First-principles data

When Ca₄ClF₇ (No. 215) is calculated with GGA-PBEsol, the formation energy is -3.68 eV per atom. When clinopyroxene magnesium metagermanate (No. 15) is calculated with r²SCAN (remark: doubtful: it includes the strain energy of another functional's geometry), the formation energy is -2.37 eV per atom. Measurements on MgGeO3 (phase not stated) find a formation enthalpy of -1208.3 kJ/mol (298 K). When SnAuCu (No. 139) is calculated with SevenNet-l3i5 (machine-learned potential), the formation energy is -0.10 eV per atom. When W5S4Se2Te4 (Cm) is calculated with r2SCAN+rVV10 (remark: doubtful: it includes the strain energy of another functional's geometry), the formation energy is -0.51 eV per atom. When ordered Sn₀.₁₂₅Si₀.₈₇₅ (No. 215) is calculated with PET-OMAD-S (machine-learned potential), the formation energy is 0.07 eV per atom. We ran PET-OMat-S (machine-learned potential) on ordered GaAs₀.₈Sb₀.₂ (No. 44) and found that its formation energy is -0.28 eV per atom. When a sheet of Al4InGaSe6 is calculated with GGA-PBEsol (remark: doubtful: it includes the strain energy of another functional's geometry), the formation energy is -0.62 eV per atom. When NiCoGeSi (No. 26) is calculated with DFT-LDA, the formation energy is -0.50 eV per atom. When Hf₄CN₃ (No. 65) is calculated with GGA-PBE, the formation energy is -1.61 eV per atom. When ordered Cd₀.₅Hg₀.₅Te (No. 160) is calculated with GGA-PBE (remark: doubtful: it includes the strain energy of another functional's geometry), the formation energy is -0.28 eV per atom. We ran DFT-LDA on InAlO₃ (No. 161) and found that its formation energy is -2.63 eV per atom. We ran GGA-PBE on MnCdSe₂ (No. 160) and found that its formation energy is -0.50 eV per atom. We ran SevenNet-0 (machine-learned potential) on ZrHf₃Sr₄O₁₂ (No. 83) and found that its formation energy is -3.39 eV per atom. We ran PET-MAD-S 1.6 (machine-learned potential) on Hg₃CuS₄ (No. 25) and found that its formation energy is -0.21 eV per atom. We ran MACE-MPA-0 (machine-learned potential) on a freestanding sheet of ReWMoS₅Se and found that its formation energy is -0.65 eV per atom. We ran DFT-LDA on AlGaSc₂S₆ (No. 8) (remark: doubtful: it includes the strain energy of another functional's geometry) and found that its formation energy is -1.47 eV per atom.